oxygen vacancy (V_O) in the vicinity of the SiO<sub>2</sub>/Si(110) interface, 5.0 Å into the amorphous SiO2 from interface 1, total charge 0, reaction: Si-Si + a free H atom → Si• + H-Si, or a bridge of H by r2SCAN + harmonic transition-state theory (remark: one path at one site in one model; only H's modes are counted, with one too many at the saddle; no tunnelling; not checked against measurements) => k<sub>f</sub>,H/k<sub>f</sub>,D at 125 °C 0.6, k<sub>f</sub>,H/k<sub>f</sub>,D at 400 °C 0.8, ratio of reverse rate constants for H and D, k<sub>r</sub>(H)/k<sub>r</sub>(D), at 125 °C 1.9, ratio of reverse rate constants for H and D, k<sub>r</sub>(H)/k<sub>r</sub>(D), at 400 °C 1.4